Calculated properties

According to DFT (r2SCAN), Nb2NiSb (space group P21/m) has a mean bond length between the Sb site and its 2 nearest neighbours of 2.454 angstrom.